Simulation summary

r²SCAN run on monoclinic KInS2 (C2) finished: E_f = -1.07 eV per atom
r²SCAN run on cubic SrC6 (Pm-3m), on the lattice of SrB6 finished: mean nearest-neighbour distance = 1.541 angstrom, average distance from the C site to its 5 nearest neighbors = 1.898 angstrom
OFR2 run on orthorhombic Ca2MnO3 (Immm), +2.4% uniaxial strain along [010] finished: magnetic moment per atom = 0.00 μ_B/atom
PET-OMat-S (machine-learned potential) run on hexagonal Hf6Bi2As (P-62m), on the lattice of Hf6Sb2As finished: bulk modulus = 129 GPa